Computed values

| Formula | Symmetry | Case | Functional | Remark | Result |
|---|---|---|---|---|---|
| monoclinic ZrO2 | P21/c | Ge on Zr's site next to N on O's site | HSE06 hybrid DFT | - | metastable transition level above valence band (+3/+2) 2.40 eV; metastable transition level below conduction band (+3/+2) 2.81 eV; metastable transition level above valence band (+2/+1) 1.81 eV; metastable transition level below conduction band (+2/+1) 3.39 eV; metastable transition level above valence band (+1/0) 2.53 eV; metastable transition level below conduction band (+1/0) 2.68 eV |
| ZnTe | F-43m | vacancy of Zn next to interstitial H | HSE06 hybrid DFT | v_Zn–H_i(-3) is lower with its parts further apart | metastable transition level above valence band (-2/-3) 0.85 eV; metastable transition level below conduction band (-2/-3) 1.38 eV |